{"compound": "germanium", "system": "substitutional chlorine (Cl(Ge))", "method": "r2SCAN meta-GGA", "distance from the Cl atom to its nearest neighbour, Ge (charge +1) [Å]": 2.52, "displacement of the Cl atom from the lattice site (charge +1) [Å]": 0.52, "distance from the Cl atom to its nearest neighbour, Ge (charge 0) [Å]": 2.55, "displacement of the Cl atom from the lattice site (charge 0) [Å]": 0.98, "distance from the Cl atom to its nearest neighbour, Ge (charge -1) [Å]": 2.39, "displacement of the Cl atom from the lattice site (charge -1) [Å]": 1.44}
{"compound": "α-germanium(II) telluride", "space_group": "R3m", "system": "chlorine substitutional on tellurium (Cl(Te))", "method": "DD-RSH-CAM", "distance from the Cl atom to its nearest neighbour, Ge (charge +1) [Å]": 2.57, "displacement of the Cl atom from the lattice site (charge +1) [Å]": 0.36}
{"compound": "cristobalite-like GeSe2", "space_group": "I-42d", "system": "Cl on Se's site", "method": "r2SCAN+rVV10", "distance from the Cl atom to its nearest neighbour, Ge (charge +1) [Å]": 2.41, "displacement of the Cl atom from the lattice site (charge +1) [Å]": 0.32, "distance from the Cl atom to its nearest neighbour, Ge (charge 0) [Å]": 2.21, "displacement of the Cl atom from the lattice site (charge 0) [Å]": 0.53, "distance from the Cl atom to its nearest neighbour, Ge (charge -1) [Å]": 2.17, "displacement of the Cl atom from the lattice site (charge -1) [Å]": 0.92}